interstitial H in amorphous InGaZnO4 (cooled at 270 K/ps) (168-atom sample no. 4, Fermi level at the conduction band minimum, against ½H2) was studied in HSE06 hybrid DFT (remark: a learned potential made the glass; the activation energy is too high, to judge by measurements; the highest saddle's energy is only estimated), where its formation energy of the most stable site plus percolation barrier for migration, charge +1 equals 0.22 eV.

Within DD-PBE0, an O vacancy in amorphous Ga-Zn oxide (Ga:Zn = 2:1) (168-atom sample no. 7, Fermi level at the conduction band minimum, against ½O2) (remark: a learned potential made the glass; not checked against measurements; corrected for the glass's own relaxation) is found to have a formation energy of the most stable site plus percolation barrier for migration, charge +2 of 5.91 eV.

interstitial H in non-crystalline Ga-Zn oxide of metal ratio Ga:Zn = 5:1 (sample #3 (174 atoms), Fermi level at the CBM, relative to ½H2) was studied in HSE06 (relaxed in HSE06) (remark: a learned potential made the glass; the activation energy is too high, to judge by measurements), where its formation energy of the most stable site plus percolation barrier for migration, charge +1 equals 1.16 eV.

Within HSE06 (relaxed in HSE06), missing oxygen atom in amorphous In-Ga-Zn oxide with In, Ga and Zn in the atomic ratio 5:1:3 (sample #3 (168 atoms), Fermi level at the CBM, relative to ½O2) (remark: a learned potential made the glass; not checked against measurements) is found to have a formation energy of the most stable site plus percolation barrier for migration, charge +2 of 3.09 eV.

missing oxygen atom in amorphous In-Ga-Zn oxide with In, Ga and Zn in the atomic ratio 3:2:1 (sample #3 (174 atoms), Fermi level at the CBM, relative to ½O2) was studied in HISS (remark: a learned potential made the glass; not checked against measurements; corrected for the glass's own relaxation), where its formation energy of the most stable site plus percolation barrier for migration, charge +2 equals 4.25 eV.

Within DD-PBE0, missing oxygen atom in amorphous In-Ga-Zn oxide with In, Ga and Zn in the atomic ratio 3:1:2 (sample #7 (168 atoms), Fermi level at the CBM, relative to ½O2) (remark: a learned potential made the glass; not checked against measurements) is found to have a formation energy of the most stable site plus percolation barrier for migration, charge +2 of 3.73 eV.

missing oxygen atom in amorphous In-Ga-Zn oxide with In, Ga and Zn in the atomic ratio 1:3:6 (average over samples, Fermi energy at the conduction band bottom, with respect to ½O2) was studied in r2SCAN meta-GGA (remark: a learned potential made the glass; not checked against measurements), where its formation energy of the most stable site plus percolation barrier for migration, charge +2 equals 3.84 eV.

interstitial H in amorphous In-Ga-Zn oxide (In:Ga:Zn = 3:1:1) (168-atom sample no. 1, Fermi level at the conduction band minimum, against ½H2) was studied in r2SCAN meta-GGA (remark: a learned potential made the glass; the activation energy is too high, to judge by measurements), where its formation energy of the most stable site plus percolation barrier for migration, charge +1 equals -0.12 eV.

Within r2SCAN meta-GGA, an O vacancy in amorphous In-Ga oxide (In:Ga = 3:1) (180-atom sample no. 5, Fermi level at the conduction band minimum, against ½O2) (remark: a learned potential made the glass; not checked against measurements; corrected for the glass's own relaxation) is found to have a formation energy of the most stable site plus percolation barrier for migration, charge +2 of 2.43 eV.

Within HSE06 hybrid DFT, interstitial H in non-crystalline Ga-Zn oxide of metal ratio Ga:Zn = 1:5 (sample #2 (150 atoms), Fermi level at the CBM, relative to ½H2) (remark: a learned potential made the glass; the activation energy is too high, to judge by measurements) is found to have a formation energy of the most stable site plus percolation barrier for migration, charge +1 of 0.46 eV.

Within HSE06 (relaxed in HSE06), H_i defect in amorphous In-Ga-Zn oxide, cation ratio In:Ga:Zn = 1:1:4 (sample #5 (156 atoms), Fermi level at the CBM, relative to ½H2) (remark: a learned potential made the glass; the activation energy is too high, to judge by measurements) is found to have a formation energy of the most stable site plus percolation barrier for migration, charge +1 of 0.51 eV.

an O vacancy in amorphous In-Ga-Zn oxide (In:Ga:Zn = 2:3:1) (174-atom sample no. 1, Fermi level at the conduction band minimum, against ½O2) was studied in HSE06 (relaxed in HSE06) (remark: a learned potential made the glass; not checked against measurements), where its formation energy of the most stable site plus percolation barrier for migration, charge +2 equals 3.81 eV.

Within HISS, missing oxygen atom in amorphous In-Ga-Zn oxide with In, Ga and Zn in the atomic ratio 2:1:2 (average over samples, Fermi energy at the conduction band bottom, with respect to ½O2) (remark: a learned potential made the glass; not checked against measurements) is found to have a formation energy of the most stable site plus percolation barrier for migration, charge +2 of 4.22 eV.

interstitial H in non-crystalline In-Ga oxide of metal ratio In:Ga = 1:5 (sample #6 (180 atoms), Fermi level at the CBM, relative to ½H2) was studied in r2SCAN meta-GGA (remark: a learned potential made the glass; the activation energy is too high, to judge by measurements), where its formation energy of the most stable site plus percolation barrier for migration, charge +1 equals 0.63 eV.

interstitial H in non-crystalline In-Ga oxide of metal ratio In:Ga = 1:1 (sample #6 (180 atoms), Fermi level at the CBM, relative to ½H2) was studied in DD-PBE0 (remark: a learned potential made the glass; the activation energy is too high, to judge by measurements), where its formation energy of the most stable site plus percolation barrier for migration, charge +1 equals 0.86 eV.

Within HSE06 hybrid DFT, H_i defect in amorphous In-Ga-Zn oxide, cation ratio In:Ga:Zn = 4:2:3 (sample #3 (168 atoms), Fermi level at the CBM, relative to ½H2) (remark: a learned potential made the glass; the activation energy is too high, to judge by measurements; corrected for the glass's own relaxation) is found to have a formation energy of the most stable site plus percolation barrier for migration, charge +1 of 0.10 eV.

H_i defect in amorphous In-Ga-Zn oxide, cation ratio In:Ga:Zn = 2:1:1 (sample #5 (171 atoms), Fermi level at the CBM, relative to ½H2) was studied in HISS (remark: a learned potential made the glass; the activation energy is too high, to judge by measurements), where its formation energy of the most stable site plus percolation barrier for migration, charge +1 equals 0.60 eV.

Within HSE06 (relaxed in HSE06), H_i defect in amorphous In-Ga-Zn oxide, cation ratio In:Ga:Zn = 2:2:1 (sample #3 (168 atoms), Fermi level at the CBM, relative to ½H2) (remark: a learned potential made the glass; the activation energy is too high, to judge by measurements) is found to have a formation energy of the most stable site plus percolation barrier for migration, charge +1 of 0.32 eV.

interstitial H in non-crystalline In-Zn oxide of metal ratio In:Zn = 1:5 (sample #1 (150 atoms), Fermi level at the CBM, relative to ½H2) was studied in DD-PBE0 (remark: a learned potential made the glass; the activation energy is too high, to judge by measurements), where its formation energy of the most stable site plus percolation barrier for migration, charge +1 equals 0.45 eV.

interstitial H in amorphous In-Zn oxide (In:Zn = 5:1) (174-atom sample no. 1, Fermi level at the conduction band minimum, against ½H2) was studied in HSE06 (relaxed in HSE06) (remark: a learned potential made the glass; the activation energy is too high, to judge by measurements), where its formation energy of the most stable site plus percolation barrier for migration, charge +1 equals -0.34 eV.

an O vacancy in amorphous In-Zn oxide (In:Zn = 1:2) (156-atom sample no. 6, Fermi level at the conduction band minimum, against ½O2) was studied in HISS (remark: a learned potential made the glass; not checked against measurements; the highest saddle's energy is only estimated), where its formation energy of the most stable site plus percolation barrier for migration, charge +2 equals 4.55 eV.

H_i defect in amorphous In-Ga-Zn oxide, cation ratio In:Ga:Zn = 1:3:2 (sample #8 (168 atoms), Fermi level at the CBM, relative to ½H2) was studied in DD-PBE0 (remark: a learned potential made the glass; the activation energy is too high, to judge by measurements), where its formation energy of the most stable site plus percolation barrier for migration, charge +1 equals 1.05 eV.

Within r2SCAN meta-GGA, interstitial H in non-crystalline In-Ga oxide of metal ratio In:Ga = 2:1 (sample #6 (180 atoms), Fermi level at the CBM, relative to ½H2) (remark: a learned potential made the glass; the activation energy is too high, to judge by measurements) is found to have a formation energy of the most stable site plus percolation barrier for migration, charge +1 of 0.08 eV.

Within HISS, V_O in a-Ga-Zn-O (Ga:Zn = 1:2) (sample #3 (156 atoms), Fermi level at the CBM, relative to ½O2) (remark: a learned potential made the glass; not checked against measurements; corrected for the glass's own relaxation) is found to have a formation energy of the most stable site plus percolation barrier for migration, charge +2 of 5.47 eV.

an O vacancy in amorphous In-Ga-Zn oxide (In:Ga:Zn = 1:1:2) (162-atom sample no. 8, Fermi level at the conduction band minimum, against ½O2) was studied in r2SCAN meta-GGA (remark: a learned potential made the glass; not checked against measurements; corrected for the glass's own relaxation), where its formation energy of the most stable site plus percolation barrier for migration, charge +2 equals 3.19 eV.

interstitial H in amorphous In-Ga-Zn oxide (In:Ga:Zn = 1:4:1) (174-atom sample no. 8, Fermi level at the conduction band minimum, against ½H2) was studied in r2SCAN meta-GGA (remark: a learned potential made the glass; the activation energy is too high, to judge by measurements), where its formation energy of the most stable site plus percolation barrier for migration, charge +1 equals 0.64 eV.

interstitial H in amorphous Ga-Zn oxide (Ga:Zn = 1:1) (162-atom sample no. 8, Fermi level at the conduction band minimum, against ½H2) was studied in HISS (remark: a learned potential made the glass; the activation energy is too high, to judge by measurements), where its formation energy of the most stable site plus percolation barrier for migration, charge +1 equals 1.15 eV.

Within HSE06 hybrid DFT, missing oxygen atom in amorphous In-Ga-Zn oxide with In, Ga and Zn in the atomic ratio 4:1:1 (average over samples, Fermi energy at the conduction band bottom, with respect to ½O2) (remark: a learned potential made the glass; not checked against measurements) is found to have a formation energy of the most stable site plus percolation barrier for migration, charge +2 of 2.88 eV.

interstitial H in amorphous In-Sn oxide (In:Sn = 9:1) (153-atom sample no. 5, Fermi level at the conduction band minimum, against ½H2) was studied in HISS (remark: a learned potential made the glass; the activation energy is too high, to judge by measurements), where its formation energy of the most stable site plus percolation barrier for migration, charge +1 equals -0.03 eV.

Within r2SCAN meta-GGA, V_O in a-In-Zn-O (In:Zn = 1:3) (sample #2 (153 atoms), Fermi level at the CBM, relative to ½O2) (remark: a learned potential made the glass; not checked against measurements) is found to have a formation energy of the most stable site plus percolation barrier for migration, charge +2 of 2.92 eV.

Within HSE06 hybrid DFT, H_i defect in amorphous In-Ga-Zn oxide, cation ratio In:Ga:Zn = 5:1:6 (sample #1 (162 atoms), Fermi level at the CBM, relative to ½H2) (remark: a learned potential made the glass; the activation energy is too high, to judge by measurements) is found to have a formation energy of the most stable site plus percolation barrier for migration, charge +1 of -0.10 eV.

interstitial H in amorphous In-Ga oxide (In:Ga = 1:2) (180-atom sample no. 2, Fermi level at the conduction band minimum, against ½H2) was studied in HSE06 hybrid DFT (remark: a learned potential made the glass; the activation energy is too high, to judge by measurements), where its formation energy of the most stable site plus percolation barrier for migration, charge +1 equals 0.57 eV.